Calculated properties

With rVV10, we obtain for ScSb<sub>5</sub>Se<sub>6</sub>Te<sub>3</sub> in Cm a volume of 29.5 Å3/atom.